Simulation summary

FeZn3 (space group Pm-3m)
functional: r²SCAN
average partial charge on iron by Bader partitioning: 0.11 e
average partial charge on zinc by Bader partitioning: -0.04 e

FeCo5Ni12 (space group Cmmm)
functional: r²SCAN
average partial charge on iron by Bader partitioning: 0.45 e
average partial charge on cobalt by Bader partitioning: 0.14 e
average partial charge on nickel by Bader partitioning: -0.10 e

YHS (space group P-6m2)
functional: r²SCAN
average partial charge on yttrium by Bader partitioning: 1.96 e
average partial charge on hydrogen by Bader partitioning: -0.63 e
average partial charge on sulfur by Bader partitioning: -1.34 e

Ti2Ta2Nb5 (space group P-1)
functional: r²SCAN
average partial charge on titanium by Bader partitioning: 0.80 e
average partial charge on tantalum by Bader partitioning: -0.32 e
average partial charge on niobium by Bader partitioning: -0.19 e

Au7Sb (space group C2/m)
functional: r²SCAN
average partial charge on gold by Bader partitioning: -0.09 e
average partial charge on antimony by Bader partitioning: 0.64 e

CH10AlFN2O6P2 (space group Cmcm)
functional: r2SCAN+rVV10
average partial charge on fluorine by Bader partitioning: -0.91 e

Cd3TeS2 (space group Fdd2)
functional: r2SCAN+rVV10
average partial charge on cadmium by Bader partitioning: 0.83 e
average partial charge on tellurium by Bader partitioning: -0.63 e
average partial charge on sulfur by Bader partitioning: -0.93 e

CuFe2Rh3S8 (space group R3m)
functional: r²SCAN
average partial charge on copper by Bader partitioning: 0.60 e
average partial charge on iron by Bader partitioning: 1.19 e
average partial charge on rhodium by Bader partitioning: 0.63 e
average partial charge on sulfur by Bader partitioning: -0.61 e

Sc3Zr3RuTe2 (space group P-62m)
functional: r²SCAN
average partial charge on scandium by Bader partitioning: 1.33 e
average partial charge on zirconium by Bader partitioning: 0.77 e
average partial charge on ruthenium by Bader partitioning: -2.71 e
average partial charge on tellurium by Bader partitioning: -1.80 e

Fe6CoIr (space group P4/mmm)
functional: r²SCAN
average partial charge on iron by Bader partitioning: 0.25 e
average partial charge on cobalt by Bader partitioning: -0.24 e
average partial charge on iridium by Bader partitioning: -1.25 e

CsNaC2 (space group Pbcm)
functional: r²SCAN
average partial charge on cesium by Bader partitioning: 0.80 e
average partial charge on sodium by Bader partitioning: 0.84 e
average partial charge on carbon by Bader partitioning: -0.82 e

C20H12B2Br2 (space group P2_1/c)
functional: r2SCAN+rVV10
average partial charge on carbon by Bader partitioning: -0.17 e
average partial charge on hydrogen by Bader partitioning: 0.05 e
average partial charge on boron by Bader partitioning: 1.98 e
average partial charge on bromine by Bader partitioning: -0.64 e

YTi2O5 (space group Pmmn)
functional: r2SCAN+U
average partial charge on yttrium by Bader partitioning: 2.28 e
average partial charge on titanium by Bader partitioning: 2.16 e
average partial charge on oxygen by Bader partitioning: -1.32 e

Sc2Ir3PtSi4 (space group P-4m2)
functional: r²SCAN
average partial charge on scandium by Bader partitioning: 1.69 e
average partial charge on iridium by Bader partitioning: -2.41 e
average partial charge on platinum by Bader partitioning: -1.39 e
average partial charge on silicon by Bader partitioning: 1.31 e

BaNiSn (space group P2_1/c)
functional: r²SCAN
average partial charge on barium by Bader partitioning: 1.20 e
average partial charge on nickel by Bader partitioning: -0.61 e
average partial charge on tin by Bader partitioning: -0.60 e

Hg3CrO4S2 (space group P21/c)
functional: r²SCAN
average partial charge on mercury by Bader partitioning: 0.81 e
average partial charge on chromium by Bader partitioning: 2.17 e
average partial charge on oxygen by Bader partitioning: -0.93 e
average partial charge on sulfur by Bader partitioning: -0.43 e